First-principles data

crystal, system, theory, remark, "ε(-2/-3) − E_VBM, InP [eV]"
an In vacancy near the interface of Al2O3 on In-terminated InP(001), "6.5 Å into the InP from interface 1, the upper cation-terminated (001) face of InP against Al2O3, at a site bonded to 4 P", TASK, one site in one model; a metastable level in HSE06; the same calculation in HSE06 missed its lab check, 0.89